Calculations on orthorhombic Ba2GeS4 in Pnma with r²SCANh yield a net spin moment of 0.00 Bohr magnetons per atom.